{"compound": "BaMg₆AgAu₃", "space_group": "Amm2", "method": "PET-OMAD-S (machine-learned potential)", "speed of sound (shear waves, polycrystal) [km s⁻¹]": 1.803, "θ_D^el [K]": 216.2}
{"compound": "CuAgGa4As2Te4", "space_group": "C222", "method": "PBEsol", "remark": "doubtful: it relaxed to a cell whose proportions differ from the given one's by over 8%", "speed of sound (shear waves, polycrystal) [km s⁻¹]": 2.065, "θ_D^el [K]": 230.7}
{"compound": "Ba4IrRh3Sb4F4", "space_group": "I-42m", "method": "PET-MAD-S 1.6 (machine-learned potential)", "speed of sound (shear waves, polycrystal) [km s⁻¹]": 1.678, "θ_D^el [K]": 197.5}
{"compound": "Ca₂AuGa", "space_group": "Amm2", "method": "PBEsol", "speed of sound (shear waves, polycrystal) [km s⁻¹]": 1.704, "θ_D^el [K]": 194.6}
{"compound": "Ti4VGa3", "space_group": "I4/mcm", "method": "PBEsol", "speed of sound (shear waves, polycrystal) [km s⁻¹]": 3.385, "θ_D^el [K]": 452.7}
{"compound": "Be₆CdHgS₈", "space_group": "F4̄3m", "method": "PET-MAD-S 1.6 (machine-learned potential)", "speed of sound (shear waves, polycrystal) [km s⁻¹]": 3.209, "θ_D^el [K]": 415.1}
{"compound": "Hg2Zn5Cd3S2Te8", "space_group": "P1", "method": "Stillinger-Weber (force field)", "speed of sound (shear waves, polycrystal) [km s⁻¹]": 1.916, "θ_D^el [K]": 208.0}
{"compound": "IrPdCo₂Si₂", "space_group": "P4mm", "method": "r2SCAN", "speed of sound (shear waves, polycrystal) [km s⁻¹]": 2.576, "θ_D^el [K]": 372.5}